Calculated properties

Silicon vacancies in 4H-SiC (4H, Si(k) site, q = +2, free-carrier scattering neglected, directionally averaged) was studied in r²SCAN + T-matrix and Boltzmann transport (remark: this method missed its lab check on dopants that give free carriers; the defect's scattering is probably a little low; the change in the bonds probably reaches beyond the atoms calculated; rough, as it's largely extrapolated to long waves; rough, as its electronic state depends on the k-points; a lower structure may have been missed; this charge state may not be the stable one; sensitive to a small gap between the defect's levels), where its lattice thermal conductivity κ_L (300 K, 1e21 defects/cm³) equals 48.1 W/(m K).